tetragonal Br1 Cl5 Cs2 Ge1(100) surface (space group I4mm, #107), film 11.0 angstroms in thickness by MACE-MPA-0 (machine-learned potential) -> surface formation energy 0.10 J m-2